[r2SCAN+D3(BJ)] C18H8N4O2 (space group C2/m), at p = 0.5 GPa (remark: doubtful): electron effective mass m* = 1.40 mₑ